Simulation summary

Ag3GaBi3S8 (R-3m), neutral O interstitial, 30-atom cell, from the pure elements / LDA (remark: doubtful: it includes the strain energy of another functional's geometry) / defect formation energy: -1.22 eV
In3Ga5As8 (Pm), neutral Ga-on-In antisite (site 3 of 3), 32-atom cell, from the pure elements / MS-PBEl (remark: doubtful: it includes the strain energy of another functional's geometry) / defect formation energy: -0.25 eV
Au3Ag7Zn (P3, trigonal), Au_i^0 center, supercell size: 33 atoms, reference: pure elements / HSE06 (remark: doubtful: it includes the strain energy of another functional's geometry) / defect formation energy: -0.60 eV
TaNbMo5P7 (P3m1), neutral P interstitial, 42-atom cell, from the pure elements / r²SCAN-L (remark: doubtful: it includes the strain energy of another functional's geometry) / defect formation energy: 4.99 eV
ordered Sn0.6Ge0.1Si0.3 (P1, triclinic), Va_Si^0 center (next to 1 Ge and 3 Si), supercell size: 30 atoms, reference: pure elements / HSE06 (remark: doubtful: it includes the strain energy of another functional's geometry) / defect formation energy: 1.81 eV
Hf4SnC2As (P-6m2, hexagonal), Va_C^0 center, supercell size: 32 atoms, reference: pure elements / r2SCAN / defect formation energy: 3.55 eV
La2Co2GeSi (P4mm, tetragonal), Va_Co^0 center, supercell size: 24 atoms, reference: pure elements / SevenNet-0 (machine-learned potential) / defect formation energy: 1.04 eV
ordered AlAs0.75Sb0.25 (I212121, orthorhombic), Va_Al^0 center (next to 2 As and 2 Sb), supercell size: 32 atoms, reference: pure elements / PET-OMat-S (machine-learned potential) / defect formation energy: 2.86 eV
HfCoAl5 (P4/mmm, tetragonal), Hf_Al^0 center (12-fold site), supercell size: 28 atoms, reference: pure elements / PET-OMat-S (machine-learned potential) / defect formation energy: 0.83 eV
Ga2AlAs3 (P3m1, trigonal), Va_Ga^0 center (site 1 of 4), supercell size: 36 atoms, reference: pure elements / PBEsol (remark: doubtful) / defect formation energy: 3.23 eV
YScAgIn (F-43m, cubic), In_Ag^0 center, supercell size: 32 atoms, reference: pure elements / PBEsol / defect formation energy: -0.27 eV
Ca4Ag3Ge (R-3m, rhombohedral), Ag_Ge^0 center, supercell size: 32 atoms, reference: pure elements / MACE-MPA-0 (machine-learned potential) / defect formation energy: 0.69 eV
Na6CdGe2 (C2/m), neutral Na-on-Cd antisite, 36-atom cell, from the pure elements / r²SCAN+SOC / defect formation energy: 0.90 eV
Mg2Ir3Zn6 (C2/m, monoclinic), Va_Ir^0 center (next to 2 Mg and 10 Zn), supercell size: 33 atoms, reference: pure elements / r2SCAN / defect formation energy: 1.31 eV
Ge3Si2C3 (Fmm2, orthorhombic), C_Ge^0 center (next to 2 Ge and 2 Si), supercell size: 40 atoms, reference: pure elements / MS2 (remark: doubtful: it includes the strain energy of another functional's geometry) / defect formation energy: -1.23 eV
In3GaTe4 (Pmmm), neutral Te interstitial, 32-atom cell, from the pure elements / PET-OMat-S (machine-learned potential) / defect formation energy: 1.37 eV